{"compound": "zinc-blende GaAs", "system": "germanium substitutional on arsenic, in the q = -1 charge state", "method": "HSE06", "radial distance R of the 4 nearest Ga atoms from Ge [Å]": 2.40, "radial force constant k_r between Ge and each of its 4 nearest Ga neighbours [eV/Å²]": 7.9}
{"compound": "otherwise H-terminated Ge(001)-(2×1)", "system": "reaction BH3(g) → BH2* + H* (dissociative adsorption; BH2 goes to the Sn atom and H to the Ge atom) at the two atoms of one dimer (bare Ge and bare Sn), 2.56 nm² supercell", "method": "r²SCAN+rVV10", "difference in zero-point energy between the transition state and the adsorbed state [eV]": -0.06, "zero-point vibrational energy (ZPVE) correction to the TS energy, relative to the separated reactants [eV]": 0.03, "ZPE correction to the adsorption energy of the unreacted adsorbed state [eV]": 0.08, "ZPE(product) − ZPE(separated reactants) [eV]": 0.06}
{"compound": "initially clean W(110) with 4.7 Cl atoms added per nm²", "system": "recoil ejection of WCl from the surface, kick along the outward normal to the group WCl as a whole with ligands that it shared with its neighbours, which has 10 W-W, 1 W-Cl and 2 Cl-W bonds to the surface and whose W lies 1.83 Å below the highest atom, 0.85 nm² cell at 0 K", "method": "r²SCAN+rVV10 on r²SCAN geometries", "remark": "the same calculation in r2SCAN missed its lab check on differences between elements' cohesive energies", "energy to remove a neutral WCl fragment to infinity without any relaxation [eV]": 10.94}
{"compound": "gas-phase dissociative electron attachment e⁻ + AsHMe → AsH + CH3⁻", "method": "B2GP-PLYP-D3(BJ)//ωB97X-D3(BJ)", "remark": "not checked against measurements", "thermochemical reaction threshold ΔE(0 K) [eV]": 2.48}
{"compound": "wurtzite ZnO", "system": "silicon substitutional on zinc, q = +2, without phonon-carrier scattering, orientational average", "method": "PBEsol (partly with r²SCAN force constants) + T-matrix and Boltzmann transport", "remark": "the same calculation in r2SCAN missed its lab check on dopants that give free carriers; the defect's scattering is probably a little low", "lattice thermal conductivity (LTC) with 1 × 10^17 defects/cm^3 at T = 300 K [W/(m·K)]": 46.4, "phonon thermal conductivity at 300 K and a defect density of 1 × 10¹⁸ cm⁻³ [W/(m·K)]": 46.2, "κ_L at 300 K with 1 × 10¹⁹ defects/cm³ [W/(m·K)]": 44.2, "lattice thermal conductivity at 300 K for a defect concentration of 1 × 10²⁰ cm⁻³ [W/(m·K)]": 33.5, "lattice thermal conductivity at 300 K for a defect concentration of 1 × 10²¹ cm⁻³ [W/(m·K)]": 15.3}
{"compound": "amorphous form of InGaZnO4", "system": "O atom (bonded to 2 In and 2 Zn; 3.21 Å from the defect) at interstitial H (charge -1; as a hydroxyl; nearest metals Zn at 2.4 Å, Zn at 2.6 Å, In at 2.8 Å, In at 2.8 Å and In at 2.9 Å)", "method": "HSE06 on r²SCAN geometries", "remark": "such values missed their lab check; a learned potential made the glass; it may ionize in a larger cell; metals trap two of the electrons, and in HSE06 such forms are almost never as stable as charge +1", "C_Q (e²qQ/h) of ¹⁷O [MHz]": -3.90}
{"compound": "amorphous InGaZnO_x (In/Ga/Zn molar ratio 1/1/2)", "system": "O atom (bonded to 1 In and 2 Zn; to 1 In, 1 Ga and 1 Zn without the defect; 2.44 Å from the defect) at an O vacancy holding one H (charge -1; as H on metal; the missing O was bonded to 2 Ga and 1 Zn; nearest metals Ga at 1.6 Å, Zn at 2.0 Å, In at 3.0 Å, Zn at 3.2 Å and Zn at 3.4 Å)", "method": "r2SCAN", "remark": "such values missed their lab check; a learned potential made the glass; it may ionize in a larger cell; metals trap two of the electrons, and in HSE06 such forms are almost never as stable as charge +1; includes a lasting rearrangement of the glass", "C_Q (e²qQ/h) of ¹⁷O [MHz]": 5.76, "EFG tensor asymmetry": 0.64}
{"compound": "δ-Ga", "space_group": "#166", "system": "DFT-r2SCAN optimised crystal structure", "method": "r2SCAN", "product of bulk resistivity and electron mean free path for current along a, with constant mean free path [×10⁻¹⁶ Ω m²]": 11.5, "c-axis ρ₀λ figure of merit in the constant-mean-free-path approximation [×10⁻¹⁶ Ω m²]": 10.2, "resistivity-mean free path product ρλ in the constant-λ approximation (from the orientationally averaged conductivity) [×10⁻¹⁶ Ω m²]": 11.0}
{"compound": "Mo", "space_group": "Im-3m", "system": "O trapped at a vacancy, O next to 5 Mo, including the vacancy's formation, O taken from H2O with release of H2", "method": "r2SCAN", "remark": "not checked against measurements", "energy of solution ΔE_sol (ZPE not included) [eV]": 2.63, "E_sol (with ZPE) [eV]": 2.40}
{"compound": "amorphous In-Ga-Zn oxide (In:Ga:Zn = 4:2:3)", "system": "O atom (bonded to 3 In and 1 Ga; 2.38 Å from the defect) at interstitial H (charge -1; as H on metal; nearest metals In at 1.7 Å, In at 2.4 Å, In at 3.1 Å, Zn at 3.3 Å and Zn at 3.6 Å)", "method": "r2SCAN", "remark": "not checked against measurements; a learned potential made the glass; usually not the lowest form at this charge; without the cell's charged background, about 0.2 eV higher per unit of positive charge; with the core hole its sign may differ", "initial-state O 1s core-level binding energy shift relative to the O average in the defect-free film [eV]": -0.50, "initial-state ΔBE(O 1s) vs. the same atom without the defect [eV]": 0.01}
{"compound": "layered hexagonal (held flat) AlN with Zn on 8.33% of the cation sites and V on 4.17% of the cation sites", "system": "stress-free, one quasi-random Al42Zn4V2N48 cell", "method": "r²SCAN+rVV10", "volume per cation site [Å^3]": 19.74, "c/a axial ratio": 1.270}
{"compound": "AlF-covered Ir(111)", "system": "supercell area of 1.03 nm²", "method": "rev-vdW-DF2", "electron work function at a surface coverage of 11.6 nm⁻² [eV]": 4.48, "Bader net charge per adsorbed species (mean) at 11.6/nm² [e]": 1.29, "electron work function at a surface coverage of 12.6 nm⁻² [eV]": 5.09, "electron work function at a surface coverage of 13.6 nm⁻² [eV]": 4.85, "Bader net charge per adsorbed species (mean) at 13.6/nm² [e]": 1.20, "electron work function at a surface coverage of 14.5 nm⁻² [eV]": 4.14}
{"compound": "Hf0.5Zr0.5O2 (Pbcn, SG 60) with cadmium at 3.12% of cation sites, charge neutrality being kept by oxygen vacancies at 1.56% of oxygen sites", "system": "relaxed lattice parameters and positions (zero stress), one Zr16Hf15CdO63 SQS, no configurational averaging", "method": "r²SCAN+rVV10", "remark": "not checked against measurements", "shortest edge length of the pseudo-cubic unit cell [Å]": 4.987, "intermediate-length cell edge in the pseudocubic setting [Å]": 5.193, "longest cell edge in the pseudocubic setting [Å]": 5.650}
{"compound": "B3 AlP", "system": "tin substitutional on aluminum, charge state +1, free-carrier scattering neglected", "method": "r²SCAN + T-matrix and Boltzmann transport", "remark": "this method missed its lab check on dopants that give free carriers; the defect's scattering is probably a little low", "lattice thermal conductivity (LTC) with 1 × 10^17 defects/cm^3 at T = 300 K [W/(m·K)]": 105, "phonon thermal conductivity at 300 K and a defect density of 1 × 10¹⁸ cm⁻³ [W/(m·K)]": 102, "κ_L at 300 K with 1 × 10¹⁹ defects/cm³ [W/(m·K)]": 84.4, "lattice thermal conductivity at 300 K for a defect concentration of 1 × 10²⁰ cm⁻³ [W/(m·K)]": 46.5, "lattice thermal conductivity at 300 K for a defect concentration of 1 × 10²¹ cm⁻³ [W/(m·K)]": 15.6}
{"compound": "supported Rh_6 cluster on hydroxylated α-Al2O3(0001) at a bridging-OH density of 15.3 nm⁻²", "system": "most stable structure located, not reacted with the substrate", "method": "r²SCAN+rVV10", "remark": "this method missed its lab check", "binding energy per atom relative to isolated adatoms (positive = bound) [eV]": 2.15, "dissociation energy for loss of one atom as an isolated adatom [eV]": 2.83, "E_form per atom (vs. bulk metal) [eV]": 2.53, "mean adsorption energy per atom relative to free atoms (positive = exothermic) [eV]": 3.25, "energy cost of dividing into two surface-bound clusters with 4 and 2 atoms [eV]": 3.90, "energy cost of dividing into two surface-bound clusters with 3 and 3 atoms [eV]": 4.21}
{"compound": "monoclinic (P21/c) ZrO2 with N on 1.56% of the anion sites and F on 1.56% of the anion sites", "system": "stress-free, Zr32O62NF cell", "method": "HSE06", "remark": "not checked against measurements", "calculated bandgap (counting any defect levels) [eV]": 5.03}